gaseous NClBr (name: bromochloronitrogen) was studied in r2SCAN-D4//ωB97X-D3(BJ) (remark: not checked against measurements), where its first vertical ionization energy equals 9.89 eV, its IP_ad equals 9.81 eV, its vertical electron affinity (VEA) equals 1.50 eV, its adiabatic electron affinity (optimised anion fragmented but still loosely held together) equals 2.27 eV and its negative-ion vertical detachment energy (ion made up of loosely held fragments) equals 3.73 eV.